Crystal & Space group & Case & Functional & Remark & Result & lab value \\
\hline
Ta$_{3}$Sn intermetallic & P4/mmm & Pb incorporated on the Sn sublattice, 1/8 substitution & GGA-PBEsol & - & substitution energy 1.23 eV & - \\
K5RbBr6 & Cm & - & LDA & - & RbBr–KBr mixing energy (R3m endmembers as reference) 0.833 meV atom⁻¹ & - \\
titanium manganese oxide TiMn$_{2}$O$_{6}$ & P$\bar{3}$1m & - & HSE & not the ground state & calculated E$_{g}$ 2.56 eV & - \\
Pd$_{8}$InAl$_{2}$ intermetallic & C2/m & (100) face, 12.9 Å slab & HSE & - & DOS within ~0.2 eV of E$_{F}$ 0.311 states/eV per atom & - \\
manganese zinc tungsten oxide MnZn$_{2}$WO$_{6}$ & R3 & - & r²SCAN & not the ground state & a-axis lattice constant 5.216 angstrom; c lattice constant 13.97 angstrom & - \\
Sr4S3 & R-3m & (10-11) surface, 10.9 Å film & MS0 & - & work function 3.44 eV & - \\
V6TeSe & Pm-3 & - & GGA-PBEsol & - & formation energy from the elements -0.25 eV/atom & - \\
NbMoN & P4/nmm & neutral Mo vacancy, 24-atom cell, from the pure elements & GGA-PBEsol & - & defect formation enthalpy ΔH$_{f}$ 3.49 eV & - \\
MgPdGa intermetallic & P$\bar{6}$2m & - & PET-OMAD-S (machine-learned potential) & - & bulk elastic modulus 91 GPa & - \\
A-type lanthanum oxide & - & - & r²SCAN & - & calculated lowest direct band-gap energy E$_{dir}$ 4.345 eV & La2O3 (C-form, Ia-3): optical gap 5.6 eV (film, onset of strong absorption, UV absorption edge) \\
InGa3TeSe3 & P3m1 & I substituting for Se (site 2 of 3), 1 in 12 & r2SCAN+rVV10 & doubtful: it includes the strain energy of another functional's geometry & substitution energy 1.25 eV & - \\
Sc2MoMn & P4mm & (110) surface, 8.5 Å film & GGA-PBEsol & - & calculated E$_{g}$ 0.00 eV & - \\
MgBeZn2Te4 & P3m1 & (11-20) surface, 10.6 Å film & HISS & - & calculated E$_{g}$ 3.23 eV & - \\
TaCoNi$_{2}$ intermetallic & I$\bar{4}$m2 & - & r²SCAN & - & calculated E$_{g}$ 0.00 eV & - \\
gold aluminum sulfide AuAlS$_{2}$ & P2/c & (010) face, 3.5 Å slab & HSE & - & calculated E$_{g}$ 2.82 eV & - \\
Cs$_{2}$TeCl$_{4}$I$_{2}$ & I4/m & neutral Te-on-I antisite defect, 36-atom simulation cell & MVS & - & total spin moment per cell 1.007 Bohr magnetons; maximum local spin moment 0.489 Bohr magnetons & - \\
Cr$_{3}$Al$_{4}$ intermetallic & I4/mmm & - & HSE & - & magnetic moment per atom 0.28 μB/atom & - \\
NbW$_{2}$Mo intermetallic & F$\bar{4}$3m & (110) face, 11.2 Å slab & GGA-PBEsol & - & calculated E$_{g}$ 0.00 eV & - \\
Hg2SeTe & R3m & Cd substituting for Hg (next to 4 Te), 1 in 16 & HSE & - & calculated energy gap between occupied and unoccupied states 0.000 eV & - \\
Ga$_{7}$AlP$_{7}$As & Cm & neutral P vacancy (site 6 of 7), 32-atom host supercell, chemical potentials taken from the elemental phases & LDA & doubtful: it includes the strain energy of another functional's geometry & defect formation enthalpy ΔH$_{f}$ 3.41 eV & - \\
La$_{3}$Zn$_{2}$CdGa$_{9}$ intermetallic & F222 & - & MACE-MPA-0 (machine-learned potential) & - & formation energy from the elements -0.52 eV/atom & - \\
baddeleyite-type titanium dioxide & P2$_{1}$/c & Y incorporated on the Ti sublattice, dopant: Y, 25% & GGA-PBEsol & - & a-axis lattice constant 4.944 angstrom; b lattice parameter 5.026 angstrom; c lattice constant 5.226 angstrom; average of the 7 shortest interatomic distances from the doping site 2.305 angstrom; relative change in volume per atom 11.77 % & - \\
potassium cadmium bismuth chloride KCdBiCl$_{6}$ & P312 & (11$\bar{2}$0) face, 3.5 Å slab & HSE & - & surface energy per unit area 0.17 J m⁻² & - \\
K$_{2}$CdGeSe$_{4}$(100) slab & I$\bar{4}$2m & 11.9 Å slab & WC & - & CBM depth below vacuum 3.64 eV & - \\